Simulation summary

Formula  Space group  System  Method  Remark  Result
pyrrole adsorbed on fluorinated monoclinic HfO2(-111), with 18.3 F per nm²  -  coverage 0.76 per nm², intact  r²SCAN+rVV10  the surface is metastable, as it has a lower form; a bond of the surface opens  Q$_{Bader}$(adsorbate), net 0.14 e; VL shift upon adsorption -0.38 eV
hexagonal cadmium monosulfide  -  antimony-for-cadmium substitution ($\mathrm{Sb_{Cd}}$)  r²SCAN+rVV10  -  QTAIM charge of the Sb atom with the defect in the +3 charge state 1.70 e; QTAIM charge of the Sb atom with the defect in the +2 charge state 1.40 e; QTAIM charge of the Sb atom with the defect in the +1 charge state 1.27 e
the gas-phase dissociation CoF(NH2) → CoF + NH2  -  -  r²SCAN-D4//ωB97X-D3(BJ)  not checked against measurements; an electronic state is unsure; a ground state's spin is unsure  bond cleavage energy at 0 K 3.59 eV
beta-Ga2O3  C2/m  Ti on Ga's site next to a vacancy of Ga, charge 0, spin 1, on the Ga site with 4 O at a mean 1.84 Å and the Ga site with 4 O at a mean 1.84 Å, about C2h symmetry, nucleus: Ga with 4 O at 1.83 to 1.86 Å, 4.28 Å from the atom with the most spin, mean of 2 alike  DD-PBE0 on HSE06 geometries  -  ⁶⁹Ga quadrupole coupling constant 15.4 MHz; spin-up minus spin-down electron count in the atom's Voronoi cell 0.000 electrons
SiO$_2$ on the Si$_3$N$_4$ substrate in model 2  -  N atom (bonded to 3 Si at 1.71 to 1.78 Å; 1.8 Å from the defect's centre; 0.6 Å into the amorphous Si3N4 from the interface) at a Si dangling bond (backed by three N) (charge 0; spin moment 1 μB; 2.3 Å into the amorphous Si3N4 from the interface) in a stack  HSE06 ΔSCF  atoms' shifts narrowly missed their lab check; one small model of the interface; the mean of any spin-split line  N 1s BE shift (reference: mean peak position inside the amorphous Si$_3$N$_4$, defect absent) 0.35 eV
monoclinic (P21/c) ZrO2 with Ce on 6.25% of the cation sites  -  clamped to the polar phase's (001) plane at -1% biaxial strain, in its own lowest orientation, one quasi-random Zr30Ce2O64 cell  DFT-PBEsol  not checked against measurements  pseudocubic short-axis length 5.026 Å; middle pseudocubic lattice parameter 5.221 Å; largest of the three pseudocubic cell lengths 5.353 Å
180° domain wall on the (21$\bar{3}$0) plane in wurtzite GaN  -  at -1% biaxial strain transverse to the polar axis, IDB* domain wall, kink-to-kink distance 2½ cells, step carried by the kinks already present  r²SCAN+rVV10  not checked against measurements  DW energy 414 mJ/m²; E$_a$ for one-step motion of the whole domain wall, per unit area 227.1 mJ/m²; activationless field for motion of the whole domain wall at 0 K 28 MV/cm; polarization change from one side of the DW to the other 276.6 μC/cm2
Al3Ti  I4/mmm  free-standing 0.23 nm thick (112) film, D022 structure, 1 atomic layer  RPBE on rescaled r²SCAN geometries  -  maximum magnetic moment per atomic site 1.38 Bohr magnetons; min. on-site moment μ$_{min}$ (negative if antiparallel to μ$_{max}$) 0.01 Bohr magnetons; sum of local magnetic moments per 4-atom cell 1.43 Bohr magnetons
amorphous mixed oxide of indium, gallium and zinc in the atomic proportions 3:1:2  -  O atom (bonded to 2 In and 2 Zn; 2.43 Å from the defect) at interstitial H (charge -1; as H on metal; nearest metals Zn at 1.8 Å, In at 1.9 Å, In at 2.8 Å, Zn at 3.1 Å and Ga at 3.3 Å)  DFT-r2SCAN  not checked against measurements; a learned potential made the glass; usually not the lowest form at this charge; without the cell's charged background, about 0.2 eV higher per unit of positive charge; with the core hole its sign may differ  O 1s BE shift (initial state only) vs. mean O BE of the defect-free film -0.53 eV; initial-state O 1s core-level shift (CLS) from the same atom's binding energy in the pristine structure -0.38 eV
WO$_2$* dissociation to WO* + O* at the (110) surface of tungsten  -  -  optB88-vdW//rev-vdW-DF2  the same calculation in rev-vdW-DF2 missed its lab check  transition-state energy relative to the adsorbed reactant 0.95 eV; saddle-point energy with respect to the gaseous reactant -5.43 eV
gas-phase reaction TiCl3(NEt2) → TiHCl3 + EtN=CHMe  -  -  CCSD(T)//PBE0-D3(BJ)  not checked against measurements  ΔH(298 K) of reaction 227.5 kJ/mol
gas-phase reaction Sn(NH2)3(NMe2) → Sn(NH2)3 + NMe2  -  -  CCSD(T)//PBE0-D3(BJ)  not checked against measurements  enthalpy of bond dissociation at 298 K 256.5 kJ/mol
low-density non-crystalline InGaZnO$_4$ (mass density 4.75 g/cm³)  -  O atom (of a hydroxyl; neighbours Zn at 1.91 Å (which has 4 O), In at 2.26 Å (4 O); H at 0.977 Å; 0.98 Å from the defect) at interstitial H (charge -1; as a hydroxyl; nearest metals Zn at 2.3 Å, Ga at 2.3 Å, In at 2.6 Å, In at 2.8 Å and In at 2.8 Å)  LAK on r²SCAN geometries  such values missed their lab check; a learned potential made the glass; it may ionize in a larger cell; metals trap two of the electrons, and in HSE06 such forms are almost never as stable as charge +1; includes a lasting rearrangement of the glass  ¹⁷O quadrupole coupling constant (C_Q) -5.63 MHz; η (EFG) 0.72
unsupported 6-cation-layer HfO$_2$ (101) slab cleaved from the tetragonal P42/nmc phase  -  indexed on a 3.6 × 3.6 × 5.2 Å cell, bare, doped with 1 La for Hf and 1 F for O per 45 Å² cell, dopants in the outermost cation layer  r²SCAN+rVV10  this method missed its lab check; the doped film is only metastable; the doped film is only metastable with the dopants in the middle  segregation energy E$_{seg}$ relative to the centre of the film (negative if favourable) -2.307 eV per La
gaseous SiCl4(CO)  -  -  PBE0-D3(BJ)  -  dipole moment μ 0.19 D; E(HOMO) -9.51 eV; computed H-L gap 8.66 eV; ZPVE 33.8 kJ/mol; S°(298 K) 447 J/(mol K); strongest IR band position (harmonic) 618 cm-1
reaction Mo(C6H6)2* + O* → Mo(cyclo[CCHCHCHCHCH])(C6H6)* + OH* on Mo(321)  -  -  RPBE//rev-vdW-DF2  -  activation energy relative to the separately adsorbed reactants 2.10 eV
*CH$_3$C(C)CCH$_3$ + *O → *CH$_3$C(C)CCH$_2$ + *OH on Ru(0001)  -  -  optB88-vdW//rev-vdW-DF2  the same calculation in rev-vdW-DF2 missed its lab check  activation energy relative to the separately adsorbed reactants 1.42 eV
the gas-phase dissociative electron attachment e⁻ + GeMe(OH) → GeMe⁻ + OH  -  -  r²SCAN-D4//ωB97X-D3(BJ)  not checked against measurements  thermochemical threshold at 0 K 3.36 eV
an isolated pair of neutral Si atoms  -  lowest electronic state found, head-on collision, by centre-of-mass energy  scalar-relativistic r²SCAN  not checked against measurements  closest-approach distance at 1000 eV 0.392 Å; closest-approach distance at 3000 eV 0.2386 Å
oxidation of the Ge–Ge bond in the germanium cluster model GeH(GeH$_3$)(OH)–GeH$_3$ by HO$_2$⁻ in aqueous solution  -  one-step oxidation, [etchant] = 1 M, 3 extra explicit H2O  PBE0-D3(BJ)/SMD//B3LYP-D4  this method missed its lab check; the change with temperature is unreliable; ωB97M-V's barriers for Ge and SiGe are far above those from measured etch rates  log10(k$_{Eyring}$/s⁻¹) per bond at 80 °C with 1 mol/L etchant 0.6
Ir(CH$_3$NC(CH$_3$)NCH$_2$)(CO)$_2$ adsorbed on a (110)-oriented IrAl substrate with a mixed Al/Ir terminating layer  -  -  rev-vdW-DF2  this method missed its lab check  formation energy w.r.t. Ir(s) + CH$_4$(g) + NH$_3$(g) + H$_2$O(g) + H$_2$(g) 6.55 eV
antipolar Pbca ZrO$_2$ (100) slab in vacuum (6 cation layers)  -  indices based on a 10.1 × 5.3 × 5.1 Å unit cell, +3% in-plane biaxial strain, no adsorbates  r²SCAN+rVV10  not checked against measurements; it may have no barrier to the lower form; only metastable  average bond length of 2-fold coordinated surface O 1.98 Å; average Bader charge on surface O atoms bonded to 2 cations -1.21 e; average bond length of 4-fold coordinated surface O 2.27 Å; average Bader charge on surface O atoms bonded to 4 cations -1.38 e
reaction Mo((CH3)3CN)(N(CH3)2)2* → Mo(N(CH3)2)2* + (CH3)3CN* on Mo/N-terminated β-Mo2N(001)  -  -  r²SCAN+rVV10//rev-vdW-DF2  this method puts whole depositions too far uphill  reaction energy with each species adsorbed separately 0.20 eV
clean AlN(10-10)  -  band of the N-H stretch of NH bonded to three Al (one mode per cell) at the reacting site after the step N2H4(g) → N2H3* + H* (at two bonded surface atoms (bare Al and bare N)), 1.2 nm² supercell  r²SCAN+rVV10  the product may have lower forms  d$_{avg}$ of the bonds involved in the stretching mode 1.023 Å; Cartesian harmonic force constant k coupling the two atoms along their bond 38.7 eV/Å²